IrRh3 in No. 221, (111)-oriented surface, film thickness 10.9 Å
functional: DFT-HSE06
calculated electronic band gap: 0.00 eV

pyrite-type RuO2, Ni(Ru) defect, substitution level 1/16
functional: DFT-HSE06
near-Fermi-level density of states (DOS, window half-width ≈ 0.4 eV): 0.241 states/eV per atom